formula; symmetry; method; mixing energy relative to SrCaSb and BaCaSb in the I4/mmm structure [meV/atom]
barium strontium calcium antimonide BaSrCa2Sb2; I4mm, tetragonal; r2SCAN+SOC; 6.194